{"compound": "tetragonal SrTiO3", "space_group": "I4/mcm", "system": "Os on Ti's site, charge +3, spin 1/2, about C1 symmetry, nucleus: O with 1 Os at 1.82 Å, 1 Ti at 2.21 Å and 2 Sr at 2.75 to 2.80 Å, 1.82 Å from the atom with the most spin", "method": "HSE06", "remark": "some of the distortion may be the host's own", "net p spin on the atom (in its PAW sphere) [electrons]": -0.024}
{"compound": "gaseous TaCl4(NHtBu)", "system": "name: (tert-butylamido)tetrachlorotantalum", "method": "binary-encounter-Bethe (BEB) theory on G0W0 levels//ωB97X-D3(BJ)", "remark": "not checked against measurements", "electron-impact ionization rate coefficient (Maxwellian electrons, kT = 2 eV) [m³/s]": 5.9e-16, "electron-impact ionization rate coefficient (Maxwellian electrons, kT = 3 eV) [m³/s]": 5.7e-15, "electron-impact ionization rate coefficient (Maxwellian electrons, kT = 5 eV) [m³/s]": 4.1e-14, "electron-impact ionization rate coefficient (Maxwellian electrons, kT = 10 eV) [m³/s]": 2.2e-13}
{"compound": "InGaZnO₄", "space_group": "#10", "system": "Re_Ga, Ga and Zn ordered in rows, charge +2, spin 1, about Cs symmetry, nucleus: In with 6 O at 2.15 to 2.31 Å, 3.69 Å from the atom with the most spin", "method": "PBEsol on HSE06 geometries", "remark": "the isotropic part lacks core polarization", "isotropic ¹¹⁵In hyperfine coupling a [MHz]": 49.3, "axial ¹¹⁵In hyperfine coupling b (A∥ = a + 2b) [MHz]": 2.39}
{"compound": "In-Ga-Zn oxide (amorphous, 1:3:2 metal atomic ratio)", "system": "O atom (neighbours Ga at 1.81 Å (which has 4 O), Ga at 1.82 Å (4 O); 3.42 Å from the defect) at an O vacancy with one H 2.1 Å away (charge -1; as H on metal; the missing O was bonded to 1 In, 1 Ga and 1 Zn; the metals nearest to the vacant site are Zn at 1.5 Å, Ga at 1.6 Å, In at 2.4 Å, Ga at 3.1 Å and Zn at 3.3 Å)", "method": "LAK on r2SCAN geometries", "remark": "such values missed their lab check; a learned potential made the glass; the structure isn't a minimum in HSE06; metals trap two of the electrons, and in HSE06 such forms are almost never as stable as charge +1", "quadrupole coupling C_Q of ¹⁷O [MHz]": 4.55, "field-gradient asymmetry η": 0.83}